First-principles data

Calculations on C$_{26}$H$_{24}$Cl$_{6}$Ga$_{2}$P$_{2}$ (space group P$\bar{1}$) with r²SCAN+rVV10 yield a centre of gravity of the occupied H 1s states with respect to the top of the valence band of -5.03 eV, a number of 3p electrons per chlorine atom in filled states of 5.5 and a centre of gravity of the occupied Cl 3p states with respect to the top of the valence band of -1.70 eV.

With r²SCAN+rVV10, we obtain for Cs$_{2}$PbBr$_{6}$ (space group Fm$\bar{3}$m) a centre of gravity of the occupied Br 4p states with respect to the top of the valence band of -1.11 eV.

With r²SCAN+rVV10, we obtain for K4TlBr5 (space group I4/m) a centre of gravity of the occupied Br 4p states with respect to the top of the valence band of -1.56 eV.

Calculations on RbNaTlBi (space group R3m) with r²SCAN+rVV10 yield a centre of gravity of the occupied Bi 6s states with respect to the top of the valence band of -10.02 eV, a number of 6p electrons per bismuth atom in filled states of 4.0 and a centre of gravity of the occupied Bi 6p states with respect to the top of the valence band of -1.20 eV.

With r²SCAN+rVV10, we obtain for LiPuH$_{2}$Cl$_{8}$ (space group P$\bar{1}$) a centre of gravity of the occupied Cl 3p states with respect to the top of the valence band of -1.46 eV.

With r²SCAN+rVV10, we obtain for Rb2SnTe5 (space group I4/mcm) a centre of gravity of the occupied Te 5s states with respect to the top of the valence band of -10.60 eV, a number of 5p electrons per tellurium atom in filled states of 4.4 and a centre of gravity of the occupied Te 5p states with respect to the top of the valence band of -2.04 eV.

Calculations on KBaNpS$_{4}$ (space group I4mm) with r²SCAN+rVV10 yield a centre of gravity of the occupied Np 5f states with respect to the top of the valence band of -1.26 eV, a number of 3p electrons per sulfur atom in filled states of 4.7 and a centre of gravity of the occupied S 3p states with respect to the top of the valence band of -2.04 eV.

With r²SCAN+rVV10, we obtain for Cs2ThBr4Cl2 (space group C2/m) a centre of gravity of the occupied Br 4p states with respect to the top of the valence band of -1.02 eV, a number of 3p electrons per chlorine atom in filled states of 5.5 and a centre of gravity of the occupied Cl 3p states with respect to the top of the valence band of -1.58 eV.

Calculations on Cs$_{2}$SiSeS$_{2}$ (space group C2/m) with r²SCAN+rVV10 yield a centre of gravity of the occupied S 3p states with respect to the top of the valence band of -2.05 eV.

With r²SCAN+rVV10, we obtain for RbThTe2Br (space group P21/m) a centre of gravity of the occupied Te 5s states with respect to the top of the valence band of -9.63 eV, a number of 5p electrons per tellurium atom in filled states of 4.6, a centre of gravity of the occupied Te 5p states with respect to the top of the valence band of -1.22 eV, a number of 4p electrons per bromine atom in filled states of 5.4 and a centre of gravity of the occupied Br 4p states with respect to the top of the valence band of -2.65 eV.

With r²SCAN+rVV10, we obtain for Cs$_{4}$PbS$_{3}$ (space group P2$_{1}$) a centre of gravity of the occupied S 3p states with respect to the top of the valence band of -1.03 eV.

Calculations on Tl$_{3}$Br$_{5}$Cl (space group C2/m) with r²SCAN+rVV10 yield a centre of gravity of the occupied Cl 3p states with respect to the top of the valence band of -1.94 eV.

With r²SCAN+rVV10, we obtain for BaLaAuTe$_{2}$S (space group Cmcm) a centre of gravity of the occupied S 3p states with respect to the top of the valence band of -3.13 eV.

With r²SCAN+U+rVV10, we obtain for CaMnInBr$_{5}$ (space group C2/c) a centre of gravity of the occupied Br 4p states with respect to the top of the valence band of -2.16 eV.

With r²SCAN+rVV10, we obtain for Ba3InAs3 (space group Cmce) a centre of gravity of the occupied As 4s states with respect to the top of the valence band of -9.43 eV, a number of 4p electrons per arsenic atom in filled states of 4.6 and a centre of gravity of the occupied As 4p states with respect to the top of the valence band of -1.21 eV.

With r²SCAN+rVV10, we obtain for Ba$_{2}$CuPaS$_{5}$ (space group Cmc2$_{1}$) a centre of gravity of the occupied Pa 5f states with respect to the top of the valence band of -2.07 eV, a number of 3p electrons per sulfur atom in filled states of 4.8 and a centre of gravity of the occupied S 3p states with respect to the top of the valence band of -2.78 eV.

Calculations on CsGdMgTe$_{3}$ (space group Cmcm) with r²SCAN+rVV10 yield a centre of gravity of the occupied Te 5s states with respect to the top of the valence band of -10.09 eV, a number of 5p electrons per tellurium atom in filled states of 4.9 and a centre of gravity of the occupied Te 5p states with respect to the top of the valence band of -1.55 eV.

With r²SCAN+rVV10, we obtain for Rb6US6 (space group R-3) a centre of gravity of the occupied S 3p states with respect to the top of the valence band of -1.15 eV.

With DFT (r2SCAN), we obtain for PbY$_{2}$Si$_{2}$S$_{8}$ (space group Cc) a centre of gravity of the occupied S 3p states with respect to the top of the valence band of -2.25 eV.

With DFT (r2SCAN), we obtain for Cu$_{4}$SnS$_{4}$ (space group P2$_{1}$/c) a centre of gravity of the occupied S 3p states with respect to the top of the valence band of -4.49 eV.

With DFT (r2SCAN), we obtain for Gd(SH)S (space group P21/m) a centre of gravity of the occupied S 3p states with respect to the top of the valence band of -1.94 eV.

With r²SCAN+rVV10, we obtain for RbNa$_{2}$Ge$_{2}$Br$_{7}$ (space group Imm2) a centre of gravity of the occupied Br 4p states with respect to the top of the valence band of -2.75 eV.

With r²SCAN+rVV10, we obtain for Cs$_{2}$Mg$_{2}$InCl$_{7}$ (space group I4/mmm) a centre of gravity of the occupied Cl 3p states with respect to the top of the valence band of -2.02 eV.

With r²SCAN+rVV10, we obtain for Na3Tl3HgBr8 (space group R-3m) a centre of gravity of the occupied Br 4p states with respect to the top of the valence band of -1.74 eV.